First-principles data

rocksalt PbTe, +1.6% biaxial strain in the (111) plane; GFN1-xTB (tight binding); ΔE vs. the undeformed cell: 3.477 meV per atom; average in-plane stress (tensile positive): 1.152 GPa
ordered In0.5Ga0.5P (P3m1), -4.5% biaxial strain in the (0001) plane, other dimensions held; MACE-MPA-0+D3(BJ) (machine-learned potential); ΔE vs. the undeformed cell: 55.76 meV per atom; average in-plane stress (tensile positive): -9.312 GPa
HfTiO4 (Pc), +1% biaxial strain in the (001) plane; PET-OMat-S (machine-learned potential); ΔE vs. the undeformed cell: 2.068 meV per atom; average in-plane stress (tensile positive): 2.798 GPa
RhTe2 (Pnnm), +1% uniaxial strain along [010]; DFT (PBEsol); ΔE vs. the undeformed cell: 0.830 meV per atom; σ (uniaxial, tension positive): 1.236 GPa
ordered AlP0.5As0.5 (R3m), -1% biaxial strain in the (0001) plane; GFN1-xTB (tight binding); ΔE vs. the undeformed cell: 1.970 meV per atom; average in-plane stress (tensile positive): -1.497 GPa
Cr2PAs (Pmn21), +1% uniaxial strain along [010]; MACE-MPA-0 (machine-learned potential); ΔE vs. the undeformed cell: 0.791 meV per atom; σ (uniaxial, tension positive): 1.890 GPa
Ti3SeS2 (P-6m2), +1% uniaxial strain along [0001]; DFT (PBEsol); ΔE vs. the undeformed cell: 0.926 meV per atom; σ (uniaxial, tension positive): 2.570 GPa
double perovskite FeCrLa2O6 (R-3), -3% uniaxial strain along [1-100]; MACE-MPA-0+D3(BJ) (machine-learned potential); ΔE vs. the undeformed cell: 0.950 meV per atom; σ (uniaxial, tension positive): -2.222 GPa
B3 AgCl, +3% uniaxial strain along [110], other dimensions held; GFN1-xTB (tight binding); ΔE vs. the undeformed cell: 3.914 meV per atom; σ (uniaxial, tension positive): 1.526 GPa
ordered Cd0.5Hg0.5Se (P-4m2), -0.5% biaxial strain in the (001) plane; DFT (PBEsol); ΔE vs. the undeformed cell: 0.199 meV per atom; average in-plane stress (tensile positive): -0.200 GPa
2H-Si0.5Ge0.5, +4.5% biaxial strain in the (0001) plane; GFN1-xTB (tight binding); ΔE vs. the undeformed cell: 41.98 meV per atom; average in-plane stress (tensile positive): 5.756 GPa
CrWO6 (P21), +1.8% shear strain between [001] and [100]; PET-OMAD-S (machine-learned potential); ΔE vs. the undeformed cell: 0.694 meV per atom; shearing stress (τ): 0.927 GPa